DFT results

- (10-1)-oriented SnSrBa2Se4 surface in #10, outermost layer Se, subsurface BaSr, from the bulk band edges: hybrid DFT (HSE06) electron affinity χ 1.65 eV
- (210)-oriented ordered Cd0.25Zn0.75Te surface in #215, outermost layer half a layer of Zn, subsurface Te, from the bulk band edges: hybrid DFT (HSE06) electron affinity χ 3.67 eV